Ba2SrLu2O5Te (space group I4/mmm) / DFT (r2SCAN) (remark: doubtful) / hole mass (harmonic mean over directions) 0.706 m_e
CdHg4Se2S3 (space group C2) / hybrid DFT (HSE06) (remark: doubtful: it includes the strain energy of another functional's geometry) / energy of mixing from CdHg4Se5 and CdHg4S5 in the I-4 structure 4.814 meV/atom
Mg3ZrCu4 (space group R-3m) / EAM (force field) / elastic constant C44 25.10 GPa / Poisson's ratio (Hill average) 0.367 / longitudinal speed of sound in a polycrystal 4.838 km/s / transverse speed of sound in a polycrystal 2.216 km/s / elastic Debye temperature 288.7 K
A15 Mo3Ge (space group Pm-3n), Y substituting for Mo, 1 in 24 / PET-OMat-S (machine-learned potential) / substitution energy 1.27 eV
Sn3Te2S2 (space group P-1), Bi_Te center, sublattice concentration 1/10 / rev-vdW-DF2 (remark: doubtful: it includes the strain energy of another functional's geometry) / substitution energy 0.68 eV
Ti6Al2N (space group P-3m1), Ga substituting for Al, 1 in 6 / optB88-vdW (remark: doubtful: it includes the strain energy of another functional's geometry) / substitution energy -0.16 eV
SrPd2GeP (space group I4mm), Li_Pd center, sublattice concentration 1/10 / r2SCAN+SOC (remark: doubtful: it includes the strain energy of another functional's geometry) / substitution energy -0.09 eV
hafnium copper silicide (HfCuSi2), (100) slab, thickness ≈ 7 Å, Au substituted for the outermost Cu / SOGGA / work function 4.68 eV
hafnium zirconium chromium nitride (HfZr2CrN4) (space group I-4m2) / v2-sregTM / density of states within about 0.4 eV of the Fermi level 0.361 states/eV per atom / spin polarisation near the Fermi level 27.76 % / largest spin moment on one atom 2.930 μB
calcium manganese bromide (Ca2MnBr6), V_Ca (q = 0) center in a sheet, relative to the pure elements, supercell of 27 atoms / r2SCAN+rVV10 (remark: doubtful: it includes the strain energy of another functional's geometry) / formation energy 7.59 eV
Rb2AgBiCl6 (space group I4/m), (100) surface, 14.6 Å film / PET-OMAD-S (machine-learned potential) / surface energy 0.18 J/m²
intermetallic TiPt8 (space group I4/mmm), Au_Pt center (next to 11 Pt and 1 Ti), doped with 12.5% gold / DFT (r2SCAN) / density of states within about 0.4 eV of the Fermi level 0.770 states/eV per atom
intermetallic Ni4Cu (space group I4/m), (110) surface, 7.8 Å thick layer / DFT (PBEsol) / mean distance to the nearest neighbour 2.381 Å / distance between the film's outermost nuclei 6.750 Å / shortest distance between two atoms 2.342 Å
intermetallic MgPt8 (space group I4/mmm), (110) surface, 11.7 Å thick layer / hybrid DFT (HSE06) / calculated band gap 0.00 eV
intermetallic V3W5 (space group P4/mmm), (110) surface, 6.5 Å thick layer / DFT (PBEsol) / surface energy 3.49 J/m²
intermetallic CaCuIn (space group P-62m), (10-10) surface, 6.4 Å thick layer / DFT (PBEsol) / work function 2.85 eV
intermetallic HfNbAu (space group P4/nmm) / DFT (PBEsol) / density of states within about 0.4 eV of the Fermi level 0.758 states/eV per atom
intermetallic Ag2AuCu5 (space group Cmmm) / GAM / density of states within about 0.4 eV of the Fermi level 0.282 states/eV per atom / energy of mixing from Au3Cu5 and Ag3Cu5 in the Cmmm structure 0.513 meV/atom
barium molybdenum oxide (Ba3MoO6) (space group R-3), F_O center (site 1 of 2), sublattice concentration 1/24 / DFT (PBEsol) / calculated widest gap near the Fermi level 2.518 eV / calculated gap between filled and empty levels 0.000 eV
intermetallic Mg2AuSn (space group P4/mmm) / DFT-LDA (remark: doubtful) / density of states within about 0.2 eV of the Fermi level 0.314 states/eV per atom
SrHN (space group Cmcm) / HISS / calculated smallest direct gap 2.995 eV
intermetallic HfIn2 (space group Cmmm), (010) surface, 13.5 Å thick layer / DFT (PBEsol) / calculated band gap 0.00 eV
barium manganese iron phosphide (BaMnFeP2) (space group I-4m2), (100) surface, 3.8 Å thick layer / DFT (r2SCAN) / work function 3.78 eV
Cd3Zn2S2Se3 (space group Cm), As substituting for Se (next to 1 Cd and 3 Zn), 1 in 9 / DFT (r2SCAN) / lattice constant a 7.118 Å / lattice constant b 4.110 Å / lattice constant c 17.18 Å / mean distance from the doped site to its 4 nearest neighbours 2.469 Å / change in volume per atom -0.206 %